DFT results

We ran r²SCAN on aluminum-site iridium in θ-CuAl2 (I4/mcm, #140) (remark: not checked against measurements) and found that its lowest eigenvalue of the elastic dipole tensor (positive for lattice expansion) is -9.2 eV, its middle principal value of the elastic dipole tensor P_ij (positive = expands the crystal) is -1.1 eV and its largest eigenvalue of the defect force-dipole tensor (positive when the defect expands the lattice) is -0.5 eV.
We ran HSE06-D3(BJ)//r2SCAN+rVV10 on the six-coordinate site of α-AlF3(01-12) (1.92 nm² cell) and found that its highest occupied state of the slab relative to the vacuum level is -11.37 eV and its LUMO energy of the slab with respect to the vacuum level is -3.17 eV.
When an isolated neutral Mo–Xe atom pair (lowest electronic state found, relative to the separate atoms) is calculated with scalar-relativistic CCSD(T) (remark: not checked against measurements), the interaction potential at an internuclear distance of 0.35 Å is 8669.5 eV, the interaction potential at an internuclear distance of 0.4 Å is 5974.4 eV, the interaction potential at an internuclear distance of 0.45 Å is 4308.8 eV, the interaction potential at an internuclear distance of 0.5 Å is 3210.8 eV, the interaction potential at an internuclear distance of 0.6 Å is 1847.0 eV and the interaction potential at an internuclear distance of 0.7 Å is 1074.0 eV.
When Al-site Cl at the coincidence interface of Al3Sc(111) on O-terminated α-quartz SiO2(0001) (most stable site, one solute atom per 0.87 nm², matched at 3:4 surface cells, rotated by 30°, SiO2 strained by 1.7% and 1.7%) is calculated with r²SCAN (remark: an idealized interface, with no sites tried inside the SiO2; the partner has distorted; a lower structure may exist), the shortest Cl-Al distance from the solute is 2.19 Å, the shortest Cl-O distance from the solute is 2.74 Å and the atomic volume of the Cl solute (Voronoi) is 22.1 Å3.
When an O atom (neighbours Ga at 1.88 Å (which has 4 O), Ga at 1.89 Å (3 O), Ga at 1.92 Å (4 O); 2.89 Å from the defect) at an O vacancy (charge +1; the missing O was bonded to 3 Ga; nearest metals Ga at 1.8 Å, Ga at 1.8 Å, Ga at 1.9 Å, Ga at 3.4 Å and Ga at 3.5 Å) in amorphous form of Ga2O3 is calculated with LAK on r2SCAN geometries (remark: not checked against measurements; a learned potential made the glass; this form is never the stable one in HSE06), the ¹⁷O isotropic hyperfine coupling constant is -62.1 MHz, the principal value of A(¹⁷O) with the smallest magnitude is -49.4 MHz, the intermediate-magnitude principal value of the ¹⁷O hyperfine tensor is -49.9 MHz and the largest-magnitude ¹⁷O A-tensor principal component is -87.1 MHz.
When Pd on Si's site in diamond cubic Si (Fd-3m) (net spin 1 μB at charge +1 and 0 μB at charge 0) is calculated with r²SCAN (remark: the spin is unsure; from an extrapolated curve; such barriers missed their lab check, and real ones can be far lower), the classical hole capture barrier at charge 0 from the configuration coordinate diagram is 0.03 eV.
We ran PBEsol on r2SCAN geometries on barium interstitial in hydrogenated SiCN glass, 39 at.% hydrogen (charge 0, mean over cells' lowest sites) (remark: not checked against measurements; the glass is a bond-switching model) and found that its formation energy with μ_Ba = E(bulk Ba) is -0.96 eV and its insertion energy relative to an isolated Ba atom is -3.08 eV.
When an In atom (neighbours O at 2.06, 2.09, 2.15, 2.17 and 2.19 Å; nearest metal Zn at 2.98 Å; 2.52 Å from the defect) at interstitial H (charge +1; as a hydroxyl; nearest metals In at 2.5 Å, In at 2.7 Å, In at 2.7 Å, Zn at 2.8 Å and Zn at 3.0 Å) in amorphous indium gallium zinc oxide with an atomic ratio of In:Ga:Zn = 5:1:6 is calculated with HSE06 on r2SCAN geometries (remark: such values missed their lab check, which had only other elements; a learned potential made the glass), the ¹¹⁵In quadrupolar coupling constant C_Q is 296 MHz and the electric-field-gradient (EFG) asymmetry η is 0.29.
We ran r2SCAN+rVV10 on one H2 molecule in porous organosilicate glass (SiCOH) with two methyl groups to three Si (modelled as Si27C18O45H54) (at one cell's bottleneck, centred 2.77 Å from the nearest atom of the undisturbed glass, closest contact H to H 2.72 Å, at the transition state) (remark: the glass is a bond-switching model; the top is approximate, as no saddle converged) and found that its maximum guest harmonic frequency in the frozen-host approximation is 4390 cm^-1 and its 2nd highest guest harmonic frequency in the frozen-host approximation is 160 cm^-1.
We ran HSE06 band edges on the r2SCAN+rVV10 line-up on tetragonal (P4mm) BaTiO3(001) sandwiched between RuO2-terminated SrRuO3(001) electrodes under short-circuit conditions (17 cation planes thick, ending in BaO, cubic perovskite SrRuO3 strained to fit the film, abrupt single-domain model, with Sr in place of all the outermost cations at its top interface, polarized away from the top interface) (remark: this method missed its lab check; sensitive to spin) and found that its n-type SBH (polarization away from the interface) is 1.52 eV, its Schottky barrier for electrons Φ_Bn (P toward the contact) is 0.73 eV, its hole SBH at the interface on the tail side of the polarization vector is 1.79 eV and its E_F − E_V at the interface that the polarisation points towards is 2.57 eV.
We ran r2SCAN + Boltzmann transport on CsCl-type OsAl with its (110) face coated by a thin layer of melt-quenched SiO2 (layer of 38 atoms per nm², mean of 2 samples, 102 Å² surface cell) (remark: this method missed its lab check on pure metals; a learned potential made the layer; the bare face reconstructs in this cell) and found that its degree of diffuse electron scattering, 1 - p (0 when purely specular) is 0.777, its surface-scattering contribution to the resistivity–thickness product per surface, thick-film limit, averaged over current directions is 8.51 μΩ cm nm, its resistivity size-effect coefficient per surface, Δρ × t, thick-film limit, transport along [001] is 4.72 μΩ cm nm and its resistivity size-effect coefficient per surface, Δρ × t, thick-film limit, transport along [1-10] is 12.31 μΩ cm nm.
We ran CCSD(T)//ωB97X-D3(BJ) on gaseous CH2NMe2 (name: dimethylaminomethyl radical) (remark: not checked against measurements) and found that its vertical IE is 6.15 eV.